Computed values

* a-SiO2 with 4.1 OH/nm², reaction O-H* + O-Fe(iPr-amd)* → (O)2Fe* + HiPr-amd (later ligand exchange; following O-H* + Fe(iPr-amd)2 → O-Fe(iPr-amd)* + HiPr-amd; the grafted Fe is bonded to one O of the surface; iPr-amd = N,N'-diisopropylacetamidinato), 1.45 nm² surface cell: r2SCAN+rVV10 (remark: may be largely strain; one patch of a glass that a learned potential made) r(Fe-O), bond formed, in the product geometry 1.83 Å